According to PBEsol, substitutional Sn on the Al site (Sn_Al) in FeCoAl2 (space group P4/mmm) (1 in every 16 substituted) has a length of lattice vector a of 2.848 Å, a cell parameter along the c axis of 5.702 Å, a mean dopant-site bond length (CN = 8) of 2.510 Å and a change in average atomic volume of 1.795 %. At the r2SCAN level, Ca2Cu4AlGe3 (space group P-4m2) shows a length of lattice vector a of 4.037 Å and a cell parameter along the c axis of 10.48 Å. According to r2SCAN, substitutional Ag on the Cu site (Ag_Cu) in Pd4Cu (space group I4/mmm) (1 in every 5 substituted) has a length of lattice vector a of 2.742 Å, a cell parameter along the c axis of 19.28 Å, a mean dopant-site bond length (CN = 12) of 2.722 Å and a change in average atomic volume of 1.686 %. At the r²SCAN+D3(BJ) level, BaSeS (space group Cmcm) shows a length of lattice vector a of 4.366 Å, a b lattice parameter of 19.06 Å and a cell parameter along the c axis of 4.361 Å.